Calculated properties

Compound, Case, Functional, Remark, Result
an As vacancy near the interface of HfO2 on GaAs(110), "7.1 Å into the GaAs from interface 1, the upper (110) face of GaAs against HfO2, at a site bonded to 4 Ga", hybrid DFT (HSE06), one site in one model, "M_tot (spin) for charge state +1 0.00 Bohr magnetons; d_min(Ga–Ga) across the vacancy, q = +1 2.89 Å"
V_O with NH added near the interface of m-HfO₂(001) on a-SiO₂, 0.7 Å into the monoclinic HfO2 from interface 1, hybrid DFT (HSE06), one site in one model, M_tot (spin) for charge state 0 0.00 Bohr magnetons
SH-treated Ga dangling bond (N3 back-bonded) near the SiO₂/Al₀.₂₅Ga₀.₇₅N interface on the polar faces, "0.6 Å into the Al0.25Ga0.75N from interface 1, the metal face, (0001), of Al0.25Ga0.75N against SiO2", hybrid DFT (HSE06), one site in one model; the passivant also bonds to other atoms; its depth differs with its charge, M_tot (spin) for charge state 0 0.00 Bohr magnetons
an N dangling bond (backed by two Si and one Ga) with added H near the interface of Si3N4 on the polar faces of GaN, "1.4 Å into the amorphous Si3N4 from interface 1, the Ga face, (0001), of GaN against Si3N4", hybrid DFT (HSE06), one site in one model, M_tot (spin) for charge state 0 0.00 Bohr magnetons